When PbCu2O4H2 (Cc) is calculated with DFT-r2SCAN, the magnetic moment is 0.00 μB/atom. When TlPd2Te3 (R-3m) is calculated with DFT-r2SCAN, the formation energy is -0.40 eV/atom.